Computed values

| Crystal | Space group | Case | Functional | Ordering energy by a learned potential, in cells that it relaxed and DFT didn't [meV per atom] |
|---|---|---|---|---|
| orthorhombic Ho₂CuSi₃ | Fmmm | pair: Cu Si | a learned potential, in random cells that it relaxed and DFT didn't | 91 |
| orthorhombic MnFe₂Sn₃ | Cmmm | pair: Fe Mn | a learned potential, in random cells that it relaxed and DFT didn't | 6 |
| orthorhombic Lu₃Co₂Al₃ | Cmcm | pair: Al Co | a learned potential, in random cells that it relaxed and DFT didn't | 75 |